According to DFT (r2SCAN), a Sn_Ge center (site 1 of 3) in scandium platinum iridium germanide (Sc2Pt3IrGe4) (C222) (1 out of 12) has a density of states within about 0.4 eV of the Fermi level of 0.413 states/eV per atom.
According to SG4, the Ti-Ni-Au compound Ti3Ni2Au3 (P-62m) has a density of states within about 0.4 eV of the Fermi level of 0.927 states/eV per atom.
According to DFT (PBEsol), a Si_C center (site 1 of 4) in tantalum titanium carbide (Ta5Ti2C7) (R-3m) (4.76% Si substitution) has a density of states within about 0.4 eV of the Fermi level of 0.305 states/eV per atom.
According to DFT (PBEsol), a Co_Fe center (site 4 of 4) in Fe-Pt-Pd-Ni compound Fe4PtPd2Ni3 (P4mm) (12.5% Co substitution) has a density of states within about 0.4 eV of the Fermi level of 0.946 states/eV per atom, a spin polarisation near the Fermi level of -44.83 %, a net spin moment of the cell of 26.5 μB and a largest spin moment on one atom of 2.826 μB.
At the r2SCAN+SOC level, a neutral Pt_Mg center (next to 7 Pt and 1 Rh) in Mg-Rh-Pt compound Mg3RhPt2 (P-3m1) (48-atom simulation cell) shows a density of states within about 0.4 eV of the Fermi level of 0.283 states/eV per atom.
At the DFT (LDA) level, a N_S center (site 4 of 4) in tantalum tungsten vanadium sulfide (TaWV2S8) (P-6m2) (1 out of 24) shows a density of states within about 0.4 eV of the Fermi level of 0.557 states/eV per atom, a spin polarisation near the Fermi level of -3.70 %, a net spin moment of the cell of 3.006 μB and a largest spin moment on one atom of 0.542 μB.
At the hybrid DFT (HSE06) level, Y2SiS (I41/amd) shows a density of states within about 0.4 eV of the Fermi level of 0.156 states/eV per atom, a shear modulus (Hill average) of 55.23 GPa, a Young's modulus (Hill average) of 134.0 GPa, an elastic constant C11 of 192.7 GPa, an elastic constant C12 of 24.34 GPa and an elastic constant C13 of 22.59 GPa.
According to DFT (r2SCAN), the Ti-V-Cu compound Ti2V2Cu (Fmmm) has a density of states within about 0.4 eV of the Fermi level of 1.171 states/eV per atom.
According to DFT (r2SCAN), a Pb_Al center (site 5 of 5) in Ag-Al compound Ag3Al5 (P4mm) (1 out of 20) has a density of states within about 0.4 eV of the Fermi level of 0.313 states/eV per atom.
According to BEEF-vdW, a Ge_C center (site 7 of 8) in W3Si5C8 (Pm) (1 out of 16) has a density of states within about 0.4 eV of the Fermi level of 0.335 states/eV per atom.
At the HSE12s level, the Mo-Sc-Co compound Mo3ScCo8 (C2) (two widely spaced dopants) shows a density of states within about 0.4 eV of the Fermi level of 0.422 states/eV per atom, a spin polarisation near the Fermi level of 18.94 %, a net spin moment of the cell of 32.09 μB and a largest spin moment on one atom of 2.432 μB.
At the DFT (r2SCAN) level, a neutral Co_P center (next to 2 Co, 4 Cr and 2 P) in cobalt chromium phosphide (CoCrP2) (Pmc21) (32-atom simulation cell) shows a density of states within about 0.4 eV of the Fermi level of 0.453 states/eV per atom, a spin polarisation near the Fermi level of -21.30 %, a net spin moment of the cell of 14.61 μB and a largest spin moment on one atom of 1.926 μB.
According to hybrid DFT (HSE06), a neutral Vac_Sn center (next to 3 La and 6 Mg) in Mg-La-Sn compound MgLaSn (P31m) (27-atom simulation cell) has a density of states within about 0.4 eV of the Fermi level of 0.629 states/eV per atom.
According to DFT (r2SCAN), a neutral Vac_S center (site 1 of 2) in Y8GeP3S4 (R-3m) (32-atom simulation cell) has a density of states within about 0.4 eV of the Fermi level of 0.285 states/eV per atom.
At the DFT (PBEsol) level, a Bi_Sb center in HgSbP (P3m1) (1 out of 9) shows a density of states within about 0.4 eV of the Fermi level of 0.324 states/eV per atom.
According to DFT (r2SCAN), a neutral Va_Ni center in titanium vanadium nickel silicide (TiV2NiSi2) (R-3m) (24-atom simulation cell) has a density of states within about 0.4 eV of the Fermi level of 0.928 states/eV per atom.
According to HSEsol, the Hf-Ru-Al compound Hf6RuAl2 (P-62m) has a density of states within about 0.4 eV of the Fermi level of 0.720 states/eV per atom.
At the DFT (PBEsol) level, a neutral Vac_Cu center (next to 6 Co, 2 Cu and 4 Ni) in Co-Ni-Cu compound Co5Ni3Cu2 (Pm) (40-atom simulation cell) (remark: doubtful: it relaxed to a cell whose proportions differ from the given one's by over 8%) shows a density of states within about 0.4 eV of the Fermi level of 1.107 states/eV per atom, a spin polarisation near the Fermi level of -66.79 %, a net spin moment of the cell of 40.68 μB and a largest spin moment on one atom of 1.753 μB.
At the r2SCAN+SOC level, a neutral Al-on-C antisite (next to 6 Ti) in HfTi4Al2C3 (R-3m) (40-atom cell) shows a density of states within about 0.4 eV of the Fermi level of 0.360 states/eV per atom.
At the DFT (r2SCAN) level, a neutral Vac_Au center (12-fold site) in gold silver gallium antimonide (Au7AgGa2Sb2) (I4/mmm) (24-atom simulation cell) shows a density of states within about 0.4 eV of the Fermi level of 0.410 states/eV per atom.
According to hybrid DFT (HSE06), a Cd_Zn center in Sc-Zn-In compound Sc6ZnIn (P4/mmm) (1 out of 4) has a density of states within about 0.4 eV of the Fermi level of 1.103 states/eV per atom.
According to OFR2, a Mo_Fe center (site 2 of 5) in Mn-Fe-Pd-Ni compound MnFe5PdNi3 (P4mm) (20% Mo substitution) has a density of states within about 0.4 eV of the Fermi level of 0.838 states/eV per atom, a spin polarisation near the Fermi level of -30.92 %, a net spin moment of the cell of 16.53 μB and a largest spin moment on one atom of 3.386 μB.
According to hybrid DFT (HSE06), an In_Ge center in Sc4GeTe3 (Cmmm) (1 out of 4) has a density of states within about 0.4 eV of the Fermi level of 0.361 states/eV per atom.
At the hybrid DFT (HSE06) level, indium sulfide (In3S4) (I41/amd) shows a density of states within about 0.4 eV of the Fermi level of 0.303 states/eV per atom.